First-principles data

Task: estimate the r2SCAN result for Sc4TiAl3 (P4/mmm).
Answer: shortest Sc–Al bond length 2.94 Å and shortest Sc–Ti bond length 2.97 Å

Task: estimate the r2SCAN+U result for MnW(PO4)2 (P21/m).
Answer: shortest P–O bond length 1.49 Å, shortest W–O bond length 2.01 Å and shortest Mn–O bond length 2.03 Å

Q: What does r2SCAN give for Sc2Rh2In3 (C2/m)?
A: The shortest Rh–In bond length is 2.69 Å and the shortest Sc–Rh bond length is 2.73 Å.

Q: What does r2SCAN give for Ca3Ag3Zn2 (Cmcm)?
A: The shortest Ag–Zn bond length is 2.61 Å, the shortest Ca–Zn bond length is 3.15 Å and the shortest Ca–Ag bond length is 3.16 Å.

Task: estimate the r2SCAN result for La2Ga3Si (P-6m2).
Answer: closest Ga–Ga contact distance 2.45 Å, shortest Ga–Si bond length 2.45 Å and shortest La–Ga bond length 3.30 Å

Task: estimate the r2SCAN result for Cs2RbCdF6 (Fm-3m).
Answer: shortest Cd–F bond length 2.13 Å, shortest Rb–F bond length 2.61 Å and shortest Cs–F bond length 3.36 Å

Task: estimate the r2SCAN+U result for AcScPuO6 (P-31c).
Answer: shortest Pu–O bond length 2.06 Å, shortest Sc–O bond length 2.11 Å and shortest Ac–O bond length 2.55 Å

Q: What does r2SCAN give for La2Rh5InB2 (P4/mbm)?
A: The shortest Rh–B bond length is 2.25 Å, the shortest La–B bond length is 2.84 Å and the shortest Rh–In bond length is 2.89 Å.

Q: What does r2SCAN+rVV10 give for Sr3Pu2HfAs6 (C2/m)?
A: The shortest Hf–As bond length is 2.77 Å, the shortest Pu–As bond length is 2.89 Å and the shortest Sr–As bond length is 3.10 Å.

Q: What does r2SCAN give for ScNi7 (P-6m2)?
A: The closest Ni–Ni contact distance is 2.38 Å and the shortest Sc–Ni bond length is 2.54 Å.

Task: estimate the r2SCAN+rVV10 result for US4I (P-1).
Answer: closest S–S contact distance 2.05 Å, shortest U–S bond length 2.71 Å and shortest U–I bond length 3.33 Å

Q: What does r2SCAN give for Sc4IrGa3 (Pmm2)?
A: The closest Ga–Ga contact distance is 2.63 Å, the shortest Ir–Ga bond length is 2.68 Å, the shortest Sc–Ir bond length is 2.68 Å and the shortest Sc–Ga bond length is 2.78 Å.

Task: estimate the r2SCAN result for YNbCo2Sb2 (Pmn21).
Answer: shortest Nb–Co bond length 2.34 Å, shortest Co–Sb bond length 2.51 Å and shortest Y–Co bond length 2.72 Å

Q: What does r2SCAN give for Hf2Pt3Au3 (R32)?
A: The shortest Pt–Au bond length is 2.62 Å and the shortest Hf–Pt bond length is 2.88 Å.

Q: What does r2SCAN give for ZrNbCo (Fmmm)?
A: The closest Co–Co contact distance is 2.61 Å, the shortest Nb–Co bond length is 2.64 Å and the shortest Zr–Co bond length is 2.66 Å.

Q: What does r2SCAN+rVV10 give for H2SO5 (Pbca)?
A: The shortest H–O bond length is 0.99 Å, the shortest S–O bond length is 1.42 Å and the closest O–O contact distance is 1.45 Å.